First-principles data

r2SCAN predicts that In4AlN4Sb (R3m) has a volume of 17.8 Å³/atom.
LDA predicts that Na2LiMoF6 (sodium lithium molybdenum fluoride) (Fm-3m) has a volume of 11.8 Å³/atom.
PBEsol gives ordered AlP0.5As0.5 (I-42d) a hole mass (harmonic mean over directions) of 0.287 m_e, a shear modulus (Hill average) of 42.72 GPa, a Young's modulus (Hill average) of 108.7 GPa, an elastic constant C11 of 118.0 GPa and an elastic constant C12 of 60.00 GPa.
PBEsol predicts that ordered Sn0.4Ge0.2Si0.4 (R-3m) has a volume of 25.9 Å³/atom.
r2SCAN+D3(BJ) gives Mg6TeS5 (Cm) an energy of formation of -1.47 eV/atom.
N12-SX gives GeSi2 (Imma) (P = 2 GPa) a computed smallest direct gap of 1.671 eV.
HSE06+D3 predicts that ordered ScBr0.5Cl2.5 (P1) has a computed band gap of 4.93 eV.
LAK predicts that Sn2GeSi9 (P3m1) (+2.4% uniaxial strain along [0001]) has a volume of 23.5 Å³/atom.
evGW0@PBEsol predicts that MgAl2TiO6 (R3) (-3.6% uniaxial strain along [0001]) has a computed band gap of 6.41 eV.
r2SCAN gives Ba2MgS2BrCl (I4mm) a hole mass (harmonic mean over directions) of 0.821 m_e, a highest zone-centre vibration of the computed cell of 363.4 cm⁻¹ and an energy of mixing from Ba2MgS2Br2 and Ba2MgS2Cl2 in the I4/mmm structure of 1.444 meV/atom.
r2SCAN+D4 gives KCuC2 (potassium copper carbide) (C2/m) a static permittivity of 6.2.
r2SCAN predicts that ordered Ba0.5Sr0.5SO4 (P-3m1) has a mean electron mass of 0.68 m_e.
PBEsol gives the Zn-Sc-In compound ZnSc2In (Pmmm) a lowest optical phonon at the zone centre (negative if imaginary) of 114.2 cm⁻¹, a resistivity from phonons at 300 K (in the basal plane) of 25.23 μΩ cm, a resistivity from phonons at 300 K (along c) of 31.69 μΩ cm, an electron-phonon coupling constant λ of 0.173 and an electrons' mean free path at 300 K of 7.458 nm.
PET-OMat-S (machine-learned potential) gives In2AlPSb2 (Cm) a shear modulus (Hill average) of 25.44 GPa, a Young's modulus (Hill average) of 64.77 GPa, a Poisson's ratio (Hill average) of 0.273, a Vickers hardness (empirical estimate) of 3.841 GPa, a longitudinal speed of sound in a polycrystal of 4.121 km/s and a transverse speed of sound in a polycrystal of 2.302 km/s.
r2SCAN gives Ag2NaInBr4 (silver sodium indium bromide) (P2/m) (lattice parameters set to K2NaInBr4 values) a lowest optical phonon at the zone centre (negative if imaginary) of -57.11 cm⁻¹.
optB88-vdW gives LiHg2BSe4 (I-4) a computed smallest direct gap of 0.695 eV.
BLYP predicts that ordered Mg0.4Zn0.6O (I-4m2) (-3% equibiaxial strain in (001)) has a computed smallest direct gap of 1.572 eV. As measured, Mg0.4Zn0.6O (alloy, wurtzite, P63mc) has an optical gap of 4.35 eV (film, 298 K, direct-gap plot, excitonic edge, barrier layer, optical transmittance).
HSE06 predicts that the Ta-Ru compound Ta2Ru (Fmmm) has a density of states within about 0.4 eV of the Fermi level of 0.568 states/eV per atom.
LDA gives the Ta-Ti compound Ta4Ti3 (P6/mmm) (lattice parameters set to Ta4V3 values) a computed band gap of 0.00 eV.
LDA predicts that Hf3ScTi4P4 (I4mm) has a density of states within about 0.4 eV of the Fermi level of 0.561 states/eV per atom.
PBEsol predicts that MgCdPbZnSe4 (I-4) (-1% axial strain in the [110] direction) has a static permittivity of 11.1.
r2SCAN gives HgAl2PbBr4 (C2/m) an energy of formation of -0.62 eV/atom.
HSE06 gives the Ag-Cu compound AgCu7 (Fm-3m) (remark: doubtful: it includes the strain energy of another functional's geometry) an energy of formation of 0.06 eV/atom.
PBEsol gives the Mg-Pd-Au-Al compound Mg2PdAuAl (C2/c) (remark: doubtful) an energy of mixing from Mg2Pd2Al and Mg2Au2Al in the Immm structure of -18.28 meV/atom.